{"compound": "tetragonal Al2BaGa2", "space_group": "#139", "system": "periodic 1/1 multilayer", "method": "PBEsol", "density [g/cm³]": 4.890, "mean distance to the nearest neighbour [Å]": 2.825, "lattice constant a [Å]": 4.574, "lattice constant c [Å]": 10.74, "mean distance from Al to its 4 nearest neighbours [Å]": 2.656, "mean distance from Ga to its 4 nearest neighbours [Å]": 2.656}
{"compound": "orthorhombic Fe2Ru", "space_group": "#69", "method": "MACE-MPA-0 (machine-learned potential)", "formation energy [eV/atom]": 0.17}